We ran PBE on HfTiNi$_{2}$Sn$_{2}$ (space group Pmn2$_{1}$) (remark: without LO-TO splitting) and found that its highest Γ-point phonon frequency is 257 cm⁻¹.
When the (11-20) face of CuInO$_{2}$ (space group R3m) (d$_{slab}$ = 6.9 Å) is calculated with PBEsol, the mean nearest-neighbor separation is 1.947 Å, the extent of the slab's atomic coordinates along the surface normal is 5.266 Å and the minimum interatomic distance is 1.802 Å.
We ran HSE06 on Te incorporated on the I sublattice (site 1 of 3) in Cs$_{2}$Mg$_{2}$Br$_{3}$I$_{3}$ (space group Pm) (doped with 11.1% tellurium) (remark: doubtful) and found that its net μ$_{spin}$ per cell is 1 μ_B.
When the (010) face of HfZrO$_{4}$ (space group P2$_{1}$/m) (d$_{slab}$ = 7.2 Å) is calculated with HSE06@PBE, the computed band gap is 5.5 eV.